First-principles data

Calculations on C2H4S2 (Pna21, no. 33) with B3LYP yield a computed direct band gap of 3.669 eV.
With PBEsol, we obtain for Cd2SSe (C2/m, no. 12) (remark: doubtful: it relaxed to a cell whose proportions differ from the given one's by over 8%) a mean atomic volume of 21.0 Å^3/atom.